DFT results

Calculations on C on Si's site in beta-Si3N4 (P63/m) (net spin 1 μB at charge -1 and 0 μB at charge -2) with DD-r²SCAN (remark: one charge is never the lowest (negative U)) yield a mass-weighted displacement ΔQ between the charge states (-1/-2) of 2.35 amu^½ Å and a largest displacement of an atom between the charge states (-1/-2) of 0.42 Å.

Calculations on manganese incorporated on the titanium sublattice (Mn_{Ti}) in anatase TiO2 (net spin 3 μB at charge 0 and 4 μB at charge -1) with HISS yield a mass-weighted displacement ΔQ between the charge states (0/-1) of 1.72 amu^½ Å and a largest displacement of an atom between the charge states (0/-1) of 0.16 Å.

With DD-r²SCAN, we obtain for Hg on Al's site in alpha-Al2O3 (R-3c) (net spin 1 μB at charge -2 and 0 μB at charge -3) a mass-weighted displacement ΔQ between the charge states (-2/-3) of 2.30 amu^½ Å and a largest displacement of an atom between the charge states (-2/-3) of 0.14 Å.

Calculations on N on O's site next to a vacancy of O in bixbyite In2O3 (Ia-3) (net spin 1 μB at charge +2 and 0 μB at charge +1, in a metastable form at charge +2) with HSE06 (remark: one charge is never the lowest (negative U)) yield a mass-weighted displacement ΔQ between the charge states (+2/+1) of 3.29 amu^½ Å and a largest displacement of an atom between the charge states (+2/+1) of 0.28 Å.

With HSE06+D3(BJ), we obtain for an O dangling bond (backed by one Al) near the interface of amorphous Al2O3 on monolayer MoS2 (0.3 Å into the amorphous Al2O3 from interface 2) (remark: one site in one model; a nearby site is lower; a lower state of another sort isn't counted; includes a wider rearrangement of the stack; not converged with the cell's size; this method missed its lab check; includes rebonding) a mass-weighted displacement ΔQ between the charge states (+1/-1) of 8.8 amu^½ Å.

With r2SCAN, we obtain for a defect pair of tantalum incorporated on the hafnium sublattice and tin incorporated on the hafnium sublattice (Ta_{Hf}–Sn_{Hf}) in monoclinic HfO2 (No. 14) (net spin 0 μB at charge -1 and 1 μB at charge -2, in a metastable form at charge -1) a mass-weighted displacement ΔQ between the charge states (-1/-2) of 1.67 amu^½ Å and a largest displacement of an atom between the charge states (-1/-2) of 0.11 Å.

Calculations on arsenic incorporated on the gallium sublattice (As_{Ga}) in β-Ga2O3 (No. 12) (on the Ga site with 4 O neighbours at a mean 1.84 Å, net spin 0 μB at charge +2 and 1 μB at charge +1) with r2SCAN (remark: one charge is never the lowest (negative U)) yield a mass-weighted displacement ΔQ between the charge states (+2/+1) of 2.96 amu^½ Å and a largest displacement of an atom between the charge states (+2/+1) of 0.32 Å.

Calculations on a defect pair of a carbon monovacancy and sulfur incorporated on the carbon sublattice (V_{C}–S_{C}) in 4H-SiC (on the hexagonal site of C and the quasi-cubic site of C, net spin 0 μB at charge +2 and 1 μB at charge +1) with HISS yield a mass-weighted displacement ΔQ between the charge states (+2/+1) of 3.06 amu^½ Å and a largest displacement of an atom between the charge states (+2/+1) of 0.43 Å.